crystal; symmetry; system; theory; remark; result
Be₂LiNa₂F₇; P4̄2₁m, no. 113; (101) face, F (out of 3 F) termination above Na, 2 F (out of 3 F) and Be, from the bulk band edges; HSE06 hybrid DFT; -; electron affinity 0.77 eV
MnLaTeO₆; C2/c, no. 15; (011) face, 2 O termination above 2 O and MnTe; r²SCAN+U; -; outer atoms move out from slab middle (O) -0.05 Å
NbCa₆O₈; Fm3̄m, no. 225; -; r2SCAN meta-GGA; -; "nearest neighbours (Nb–O) 2.09 Å; nearest neighbours (Ca–O) 2.37 Å"
m-hafnia; -; scandium-for-hafnium substitution neighboring a tin-for-hafnium substitution; r2SCAN meta-GGA; -; "binding energy (positive if they attract) (Sc_Hf(-1) + Sn_Hf(0) → Sc_Hf–Sn_Hf(-1)) 0.02 eV; binding energy (positive if they attract) (Sc_Hf(-1) + Sn_Hf(-2) → Sc_Hf–Sn_Hf(-3)) -0.26 eV"
MgSrGe; Pnma, no. 62; (101) face, SrGe termination above Sr; r2SCAN meta-GGA; -; work function 2.41 eV
BaCu2O3; Cmmm; (111) surface, ending in O over Cu; r2SCAN meta-GGA; -; surface energy 0.65 J/m²
Cd2SnAs4; Pnma; (100) surface, ending in As over Cd2SnAs, from the bulk band edges; r²SCAN+rVV10; -; electron affinity 4.48 eV
TaBi₃O₇; P1̄, no. 2; native oxygen interstitial, under the most favorable growth conditions for the defect; r²SCAN with HSE06 band edges; further charges may be stable; formation energy with Fermi level in mid gap 0.87 eV
PdSiTe4; C2/m; -; r²SCAN+rVV10; -; states at Fermi level with spin-orbit coupling 0.18 per eV per atom
WBi₆O₁₂; R3̄, no. 148; (101̄0) face, Bi termination above BiO (out of BiO₂), half a layer of O, O (out of BiO₂) and BiO₂; r2SCAN meta-GGA; -; tensile surface stress averaged over directions 0.5 N/m
YAgSn2S4; P2/m; (10-1) surface, ending in half a plane of AgSn over S, from the bulk band edges; r2SCAN meta-GGA; -; electron affinity 3.95 eV
Ru₂EuGe₂; I4/mmm, no. 139; (001) face, Eu termination above Ge and, on the other side, Ge termination above 2 Ru; r2SCAN meta-GGA; -; "mean surface energy 1.21 J/m²; mean tensile surface stress averaged over directions 0.0 N/m"